Simulation summary

Ti2In5 (space group P4/mbm), Ta substituting for Ti, 1 in 8 | HSE06 hybrid DFT | substitution energy 0.52 eV
BaMg9Al3 (space group C2/m), Cu substituting for Mg (10-fold site), 1 in 36 | r2SCAN+SOC (remark: doubtful: it includes the strain energy of another functional's geometry) | substitution energy -0.11 eV
TlSn2Br5 (space group Fmmm), Ge substituting for Sn, 1 in 8 | r2SCAN meta-GGA | substitution energy 0.76 eV
Pt2Cu (space group P3m1, No. 156), Mn_Cu center (next to 3 Cu and 9 Pt), 1 in 12 | DFT (PBEsol) | substitution energy -0.47 eV
SrMg4Pd2 (space group P42/mnm), Ni substituting for Pd, 1 in 8 | DFT-LDA (remark: doubtful: it includes the strain energy of another functional's geometry) | substitution energy 1.44 eV
In3Al3PAs5 (space group Pm), Si substituting for Al (next to 3 As and 1 P), 1 in 6 | HSE06 hybrid DFT | substitution energy 2.14 eV
In3Ga3N5As (space group Cm, No. 8), O_N center (site 4 of 5), 1 in 15 | DFT (PBEsol) (remark: doubtful) | substitution energy -2.30 eV
Ga4P3Sb (space group Amm2), As substituting for Sb, 1 in 4 | DFT-LDA (remark: doubtful: it includes the strain energy of another functional's geometry) | substitution energy -0.79 eV
eta-Fe5Si3, Ir_Si center, 1 in 12 | DFT (PBEsol) | substitution energy 2.73 eV
MAX-phase Nb2GaC, N_C center, 1 in 8 | DFT (PBEsol) | substitution energy -0.91 eV
Y6PtTe3S2 (space group C2/m, No. 12), Cl_S center, 1 in 8 | PET-OMAD-S (machine-learned potential) | substitution energy 1.25 eV
L12 Fe3Ga, Ir_Ga center, 1 in 8 | DFT (PBEsol) | substitution energy 1.02 eV
Pb6SSe2Te3 (space group P3m1, No. 156), Sb_Pb center (site 1 of 6), 1 in 18 | HSE06 hybrid DFT (remark: doubtful: it includes the strain energy of another functional's geometry) | substitution energy 1.58 eV
Cu2ZnSnSe4 (space group I-42m), Li substituting for Sn, 1 in 4 | MACE-MPA-0 (machine-learned potential) | substitution energy -0.17 eV
Mg2TiO4 (space group P4_122, No. 91), Te_Ti center, 1 in 4 | SOGGA | substitution energy 6.99 eV
Pd9Ni2Te (space group P4/mmm, No. 123), Mn_Pd center (site 2 of 4), 1 in 18 | SOGGA11 (remark: doubtful: it includes the strain energy of another functional's geometry) | substitution energy -0.92 eV
BaCoGa4 (space group Pmma), Au substituting for Co, 1 in 4 | MACE-MPA-0 (machine-learned potential) | substitution energy 0.16 eV
Ga2Al3P3Sb2 (space group Cm, No. 8), Mg_Ga center (site 1 of 2), 1 in 6 | HSE06 hybrid DFT (remark: doubtful: it includes the strain energy of another functional's geometry) | substitution energy 0.23 eV
Ruddlesden–Popper Sr3Ti2O7, Pb_Sr center (12-fold site), 1 in 12 | N12 (remark: doubtful: it includes the strain energy of another functional's geometry) | substitution energy 4.12 eV
anti-CdI2-type Ti2O (space group P-3m1, No. 164), Pb_Ti center, 1 in 18 | r2SCAN meta-GGA | substitution energy 3.65 eV
Al8As7Sb (space group Pmm2), Si substituting for Al (site 6 of 6), 1 in 16 | PET-OMat-S (machine-learned potential) | substitution energy 1.21 eV
pyrochlore Sc2Mn2O7, Cd_Sc center, 1 in 8 | TM (remark: doubtful: it includes the strain energy of another functional's geometry) | substitution energy 7.38 eV
Ga2SeS (space group Pmn21), As substituting for Se (site 1 of 2), 1 in 8 | MACE-MPA-0+D3(BJ) (machine-learned potential) | substitution energy 1.44 eV
alpha-SnO (space group P4/nmm), Fe substituting for Sn, 1 in 16 | mBEEF (remark: doubtful: it includes the strain energy of another functional's geometry) | substitution energy 0.51 eV
MoNi5 (space group Cmmm, No. 65), Fe_Ni center (site 3 of 3), 1 in 30 | DFT (PBEsol) | substitution energy 0.25 eV
BaTiO3 (space group C222_1, No. 20), Sb_Ti center (site 2 of 2), 1 in 6 | HSE06 hybrid DFT (remark: doubtful: it includes the strain energy of another functional's geometry) | substitution energy 6.73 eV
CaYPt4Sn2 (space group P-6m2), Au substituting for Pt (next to 3 Ca, 4 Pt, 3 Sn and 1 Y), 1 in 16 | r2SCAN+SOC | substitution energy 0.30 eV
Hg2Zn3Se5 (space group Cm), Fe substituting for Zn (site 1 of 3), 1 in 9 | HSE06 hybrid DFT (remark: doubtful: it includes the strain energy of another functional's geometry) | substitution energy 0.38 eV
Fe3Te4 (space group R-3, No. 148), P_Te center (3-fold site), 1 in 16 | DFT (PBEsol) | substitution energy 0.18 eV
CaRuPtSi2 (space group I-4m2, No. 119), Al_Si center, 1 in 10 | optB88-vdW (remark: doubtful: it includes the strain energy of another functional's geometry) | substitution energy 0.10 eV
Mg7In2Ga2 (space group C2/m), Tl substituting for In, 1 in 6 | DFT-LDA (remark: doubtful: it includes the strain energy of another functional's geometry) | substitution energy 0.08 eV
CdCN2 (space group R-3m, No. 166), Zr_Cd center, 1 in 8 | DFT-LDA (remark: doubtful: it includes the strain energy of another functional's geometry) | substitution energy -2.18 eV